DFT results

When Mg₃Ni₂Ga (Fd3̄m, cubic) is calculated with r²SCAN+DMFT at 600 K with a fixed double counting (remark: with mostly assumed scattering), the κe(600 K) from paramagnetic DMFT is 43.3 W/mK.
When orthorhombic YCrO₃ is calculated with HSE06 hybrid DFT, the calculated smallest direct band-gap energy Eg,dir is 4.51 eV and the calculated SOC-corrected band gap is 4.42 eV.
When the (211) surface of IrIn (Pm3̄m, cubic) is calculated with r2SCAN meta-GGA, the E_surf is 1.32 J/m².
We ran HSE06 hybrid DFT on LiMgAlMo₃O₁₂ (P1̄, triclinic) and found that its net spin moment is 0.00 μB/atom.